Computed values

Formula & Space group & Case & Method & Remark & Result & observed \\
\hline
orthorhombic CaMgSb$_2$ & Pmmn & - & HISS & doubtful: the k-points may have missed a band edge, or a crossing of bands & calculated min. direct gap 0.831 eV & - \\
orthorhombic CoPSe (cobalt phosphoselenide) & Pbca & (001) facet, film thickness 16.6 Å & r2SCAN meta-GGA & - & calculated min. direct gap 0.838 eV & - \\
monoclinic Mo$_2$SeS$_3$ & Pm & - & HSE06+D3 & - & calculated min. direct gap 2.126 eV & - \\
RaGaAs & P3m1 & (11-20) surface, 8.7 Å film & r2SCAN meta-GGA & - & calculated min. direct gap 0.732 eV & - \\
(010)-oriented orthorhombic Bi$_2$S$_2$Se surface & Immm & film thickness 11.1 Å & TM & - & calculated min. direct gap 1.184 eV & - \\
InGa2As3 & C2221 & - & HISS & - & calculated min. direct gap 1.246 eV & - \\
orthorhombic Sc$_2$Te$_3$ (scandium(III) telluride) & Immm & (010) facet, film thickness 11.5 Å & HISS & - & calculated min. direct gap 1.582 eV & - \\
monoclinic BiAs$_3$S$_6$ & P2$_1$/m & - & HSE12 & - & calculated min. direct gap 1.747 eV; hole eff. mass (directional harmonic avg.) 0.825 m_e & - \\
In2PSb & C2 & (100) surface, 10.9 Å film & HSE06 hybrid DFT & - & calculated min. direct gap 1.282 eV & - \\
Sr2HgAsSb & Cmc21 & (100) surface, 6.9 Å film & DFT (PBEsol) & - & calculated min. direct gap 0.921 eV & - \\
(11$\bar{2}$0)-oriented rhombohedral Pb$_4$CdSTe$_4$ surface & R$\bar{3}$m & film thickness 8.8 Å & DFT-LDA & - & calculated min. direct gap 1.125 eV & - \\
(11$\bar{2}$0)-oriented rhombohedral Cs$_3$Rb$_2$CuSb$_2$ surface & R$\bar{3}$m & film thickness 12.5 Å & WC & - & calculated min. direct gap 0.385 eV & - \\
Rb2SiF6 & Fm-3m & (110) surface, 11.9 Å film & HSE06@PBE & - & calculated min. direct gap 8.714 eV & - \\
monoclinic BeZnTe$_2$ & Cm & - & DFT (PBEsol) & - & calculated min. direct gap 2.133 eV & - \\
KCaBrI2 & P21/m & (010) surface, 4.6 Å film & HSE06 hybrid DFT & - & calculated min. direct gap 5.215 eV & - \\
(11$\bar{2}$0)-oriented hexagonal SrHOBr surface & P6$_3$mc & film thickness 8.3 Å & HSE06 hybrid DFT & - & calculated min. direct gap 5.455 eV & - \\
(11$\bar{2}$0)-oriented rhombohedral Ga$_4$BP$_4$Sb surface & R3m & film thickness 3.8 Å & HSE06 hybrid DFT & - & calculated min. direct gap 2.023 eV & - \\
triclinic CsSnS$_3$ & P$\bar{1}$ & - & TASK & - & calculated min. direct gap 2.633 eV & band gap 2.44 eV (triclinic) \\
trigonal SnO$_2$ (tin dioxide) & P$\bar{3}$m1 & two-dimensional structure, number of layers: 3 & rev-vdW-DF2 & - & calculated min. direct gap 2.255 eV & SnO2 (P42/mnm): band gap 3.7 eV (n-type) \\
(110)-oriented cubic NH$_4$At surface & P$\bar{4}$3m & film thickness 15.4 Å & SG4 & - & calculated min. direct gap 2.304 eV & - \\
Mg2CdSe3 & Cc & (010) surface, 19.0 Å film & DFT-LDA & - & calculated min. direct gap 2.003 eV & - \\
(11$\bar{2}$0)-oriented hexagonal BaCaS$_2$ surface & P6$_3$/mmc & film thickness 8.3 Å & HISS & - & calculated min. direct gap 3.445 eV & - \\
(11$\bar{2}$0)-oriented trigonal InAlSbAs surface & P3m1 & film thickness 13.0 Å & HISS & - & calculated min. direct gap 1.648 eV & - \\
tetragonal AcZnPO & P4/nmm & - & PBEsol+U & - & calculated min. direct gap 0.666 eV & - \\